First-principles data

C32H20CrF10O4P2 (P-1) / r2SCAN+rVV10 / mean Bader basin volume V_Bader of Cr: 8.5 Å³ / mean Bader basin volume V_Bader of H: 6.4 Å³ / mean Bader basin volume V_Bader of C: 10.3 Å³ / mean Bader basin volume V_Bader of P: 10.9 Å³ / mean Bader basin volume V_Bader of O: 18.7 Å³ / mean Bader basin volume V_Bader of F: 14.9 Å³
rubidium neodymium yttrium sulfide (Rb2NdYS4) (P2/m) / r2SCAN+rVV10 / hole eff. mass (a direction): 0.66 m_e / hole effective mass along [010]: 0.67 m_e / hole effective mass perpendicular to the ab plane: 3.9 m_e
Ho6RhBi2 (P-62m) / r2SCAN+rVV10 / 6p-projected electron count per Bi site in the occupied bands: 3.7 / occupied Bi 6p band centre relative to EF: -3.11 eV
Cs2TlNpCl6 (Pmmn) / r2SCAN+U / depth of the other spin channel's band edge below the valence band maximum: 1.61 eV / opposite-spin conduction band edge above the CBM: 0.40 eV
strontium copper zirconium oxide (SrCu3Zr4O12) (Im-3) / HSE06 / largest unsigned sphere-projected magnetic moment among copper sites: 0.74 Bohr magnetons
Nd2ONBr (P3m1) / r2SCAN (remark: 4f levels left out) / calculated Eg: 2.67 eV
nickel neptunium molybdenum oxide (NiNpMoO6) (P-31c), 237Np Mössbauer resonance / r2SCAN / δIS (Np, rel. to NpAl2): -52 mm/s
Ca4AuSn3 intermetallic (Pmm2), 119Sn Mössbauer resonance / r2SCAN / mean isomer shift δ with respect to CaSnO3 or SnO2: 1.98 mm/s